Calculated properties

When orthorhombic CoScH3 (space group Cmcm) is calculated with r²SCAN, the distance to the next valence band of its spin is 0.09 eV. We ran r2SCAN+rVV10 on KCuInCl6 (space group C2) and found that its volume is 26.8 Å³/atom. We ran r²SCAN on triclinic SnCoLa3 (space group P-1) and found that its states at Fermi level with spin-orbit coupling is 0.81 per eV per atom. We ran r²SCAN on tetragonal Al3Ir4Hf (space group P4/mmm) and found that its volume is 14.5 Å³/atom.